* Co5AlSi2 (R-3m): r²SCAN formation energy from the elements -0.37 eV per atom
* Sc2B (R-3m): r²SCAN ρ 2.75 g/cc, decomposition energy (negative if stable) 331 meV/atom, cohesive energy 4.87 eV per atom